Simulation summary

According to r²SCAN, La substituting for Ta in a stack of amorphous Ta2O5 sandwiched between TiN(001) electrodes, with 5.2 nm⁻² of excess O (2.9 Å from the outermost atomic plane of the electrode at interface 1, coordinated by 1 N and 6 O, 8.6×10¹³ cm⁻²) (remark: one site in one model; includes a wider rearrangement of the stack; another form of the defect shifts it differently; only its sign was checked against measurements) has an electron Schottky barrier shift (positive if the effective work function rises) of 0.03 eV.

According to HSE06, W on Mo's site in a stack of monoclinic HfO2(010) between Mo(110) electrodes with 5.6 more O per nm² (electrode termination layer at interface 1, bonded to 9 Mo and 2 O atoms, sheet density 9.4×10¹³/cm²) (remark: one site in one model; only its sign was checked against measurements) has an electron Schottky barrier shift (positive if the effective work function rises) of -0.03 eV.

At the PBEsol level, W in place of Mo in the Mo(110)/Al2O3 (amorphous)/Mo(110) heterostructure with a surplus of 6.2 O per nm² (electrode termination layer at interface 1, bonded to 6 Mo and 3 O atoms, sheet density 8.9×10¹³/cm²) (remark: one site in one model; another form of the defect shifts it differently; only its sign was checked against measurements) shows an electron Schottky barrier shift (positive if the effective work function rises) of -0.01 eV.

At the PBEsol level, La substituting for Ta in a stack of amorphous SiO2 sandwiched between TaN(001) electrodes, with 4.0 nm⁻² of excess O (electrode termination layer at interface 1, bonded to 5 N and 1 O atoms, sheet density 8.0×10¹³/cm²) (remark: one site in one model; includes another atom's leaving its site; only its sign was checked against measurements) shows an electron Schottky barrier shift (positive if the effective work function rises) of -0.02 eV.